Simulation summary

Crystal	Case	Method	Remark	C_Q (e²qQ/h) of ¹⁷O [MHz]
amorphous In-Ga mixed oxide with a molar In-to-Ga ratio of 1:1	O atom (bonded to 2 In and 2 Ga; 2.75 Å from the defect) at an O vacancy holding two H (charge +2; as one H on metal and a hydroxyl; the missing O was bonded to 2 In and 1 Ga; nearest metals Ga at 1.8 Å, In at 2.3 Å, In at 2.9 Å, In at 3.7 Å and Ga at 3.7 Å)	LAK on r2SCAN geometries	such values missed their lab check; a learned potential made the glass	-2.93